DFT results

| Compound | Case | Theory | Remark | Result |
|---|---|---|---|---|
| polar orthorhombic (Pca21) HfO2 with N on 3.12% of the anion sites and compensating vacancies on 1.56% of the O sites | stress-free, Hf32O61N2 cell | HSE | - | εr^S (static, mean) 20.6; εa at fixed strain (static, long axis) 18.5; static dielectric constant along b at fixed strain 21.7; polar-axis (c) static dielectric constant, strain-clamped 21.6 |
| 12.5 cat.% Ce-doped tetragonal HfO2 (P42/nmc), dopants filling adjacent cation planes in turn normal to the polar-phase b axis | unstrained Hf28Ce4O64 supercell | DFT-LDA | the same calculation in r2SCAN+rVV10 missed its lab check; functionals disagree widely | εr^S (static, mean) 52.2; minimum principal static dielectric constant (clamped, constant strain) 21.5; median principal value of the static relative permittivity tensor, constant strain 57.9; highest principal static k value at fixed strain 77.0 |